First-principles data

gold iodide AuI in Cmme, no. 67, 197Au Mössbauer spectrum; r2SCAN+rVV10; Mössbauer quadrupole splitting of gold: -2.79 mm/s; electric field gradient Vzz at Au: -26.3 ×10²¹ V/m²; Au-site field-gradient asymmetry parameter: 0.10